Task: estimate the r²SCAN result for a neutral Sn-on-In antisite in Au4Ag5InSn2 [P3m1] (48-atom cell).
Answer: near-Fermi-level density of states (DOS, window half-width ≈ 0.4 eV) 0.295 states/eV per atom

Task: estimate the TPSS result for HfZrCoSi2 [C2/m, #12].
Answer: near-Fermi-level density of states (DOS, window half-width ≈ 0.4 eV) 0.610 states/eV per atom